Relaxed structures from a DFT study of these cases:
- MoO2Br2 adsorbed on AlN(0001), with NH2 on three in four of the top Al atoms and NH3 on the rest
- the reaction N-H* + MoO2Br2 → N-MoO2Br* + HBr on AlN(0001), with NH2 on three in four of the top Al atoms and NH3 on the rest
- the reaction N-H* + MoO2Br2 → N-MoOBr2(OH)* on AlN(0001), with NH2 on three in four of the top Al atoms and NH3 on the rest

They can include metastable forms and reference structures, such as a clean host or a free molecule. Learned potentials proposed many of the starting structures, and made any amorphous part.

A slab (Al48BrH35MoN60O2), relaxed in r2SCAN+rVV10 with the first 57 atoms held:
147
Lattice="10.7517 0 0 -5.3759 9.3113 0 0 0 30" pbc="T T F"
H 1.787 0.009 6
H -0.886 1.552 6
H 1.786 3.095 6
H 7.163 3.113 6
H 4.49 4.656 6
H 1.787 6.216 6
H 7.163 6.199 6
H -0.885 7.759 6
H 1.787 9.303 6
N 7.169 0.002 7.022
N 4.48 1.552 7.023
N 9.854 1.552 7.022
N 1.793 3.106 7.022
N 7.169 3.103 7.022
N -0.896 4.656 7.023
N 4.478 4.656 7.022
N -3.583 6.209 7.023
N 1.793 6.206 7.022
N -0.897 7.76 7.023
N 4.48 7.759 7.023
N -3.583 9.31 7.023
Al 3.621 0.063 7.587
Al 0.896 1.552 7.617
Al 6.199 1.552 7.587
Al 3.62 3.04 7.587
Al -1.755 3.167 7.587
Al 0.823 4.656 7.587
Al 6.272 4.656 7.617
Al -1.755 6.144 7.587
Al 3.62 6.271 7.587
Al 0.896 7.76 7.617
Al 6.199 7.759 7.587
Al 3.621 9.248 7.587
N 3.584 0 9.482
N 8.96 0 9.482
N 0.896 1.552 9.482
N 6.272 1.552 9.482
N -1.792 3.104 9.482
N 3.584 3.104 9.482
N 0.896 4.656 9.482
N 6.272 4.656 9.482
N -1.792 6.208 9.482
N 3.584 6.208 9.482
N -4.48 7.759 9.482
N 0.896 7.759 9.482
Al 1.792 0 10.07
Al 7.168 0 10.07
Al -0.896 1.552 10.07
Al 4.48 1.552 10.07
Al 1.792 3.104 10.07
Al 7.168 3.104 10.07
Al -0.896 4.656 10.07
Al 4.48 4.656 10.07
Al -3.584 6.208 10.07
Al 1.792 6.208 10.07
Al -0.896 7.759 10.07
Al 4.48 7.759 10.07
N 1.791 0.004 11.948
N 1.791 3.099 11.946
N 4.481 4.656 11.948
N -3.584 6.206 11.948
N -0.89 7.758 11.948
N 1.787 9.308 11.948
N -0.893 1.551 11.951
N 4.483 1.55 11.959
N 7.164 3.105 11.958
N -0.896 4.655 11.957
N 1.79 6.213 11.951
N 4.481 7.763 11.958
Al 8.951 0.006 12.567
Al 6.275 1.543 12.568
Al 0.897 1.551 12.582
Al -1.79 3.099 12.556
Al 3.579 3.106 12.563
Al 0.904 4.654 12.558
Al 6.268 4.663 12.569
Al -1.792 6.214 12.567
Al 3.582 6.207 12.558
Al -4.471 7.762 12.562
Al 0.895 7.762 12.588
Al -1.793 9.303 12.563
N 8.945 0.006 14.449
N 3.578 3.106 14.442
N 8.954 3.103 14.447
N 0.903 4.654 14.433
N 6.267 4.66 14.449
N -1.791 6.21 14.449
N 3.587 6.21 14.442
N -4.47 7.761 14.442
N -1.791 9.307 14.44
N 6.277 1.543 14.468
N 0.892 1.552 14.455
N 0.896 7.765 14.464
Al 4.473 1.549 14.983
Al 7.166 3.101 15.001
Al -0.888 4.657 14.97
Al 4.482 7.767 14.966
Al 1.797 0.011 15.081
Al 9.856 1.546 15.088
Al 1.779 3.104 15.09
Al 4.474 4.658 15.064
Al -3.584 6.207 15.078
Al 1.79 6.208 15.065
Al -0.899 7.77 15.101
Al 1.792 9.298 15.134
N 1.917 0.141 16.917
N -0.801 1.482 16.916
N 4.35 1.562 16.898
N 1.731 3.181 16.918
N 7.078 3.287 16.914
N 4.467 4.517 16.915
N -0.844 4.699 16.913
N -3.475 6.111 16.924
N 1.645 6.217 16.906
N -1.046 7.718 16.934
N 4.604 7.907 16.89
N 1.849 9.309 16.987
H 3.412 1.127 17.101
H 7.455 4.23 17.11
H 4.593 8.94 17.086
H 6.082 3.451 17.15
H 3.548 4.195 17.217
H 0.034 5.204 17.163
H 1.541 7.17 17.242
H 5.502 7.554 17.218
H -0.012 2.004 17.284
H 4.341 2.514 17.269
H -0.818 3.764 17.315
H -1.645 5.217 17.282
H -2.788 6.775 17.292
H 1.088 0.419 17.425
H -0.398 7.086 17.384
H 3.857 7.491 17.441
H -3.024 8.682 17.409
H 5.029 1.037 17.454
H 1.951 2.402 17.52
H 1.537 3.998 17.473
H 4.719 5.282 17.527
H 2.373 5.808 17.476
H -0.978 8.541 17.517
H 9.186 1.555 17.578
H 7.47 2.632 17.604
H 6.57 5.929 17.62
Mo 7.149 0.187 18.744
O 7.899 1.724 19.096
O 5.47 0.245 19.164
Br 2.94 7.621 19.88
